Computed values

DFT-PBEsol predicts that Ru substituting for Mo at the (112)[1-10] symmetric tilt grain boundary in C11b MoSi2 (one solute atom per 0.82 nm²) (remark: not checked against measurements) has a solute segregation energy to the energetically preferred site from a substitutional site in bulk MoSi2 (negative if bound) of -0.39 eV.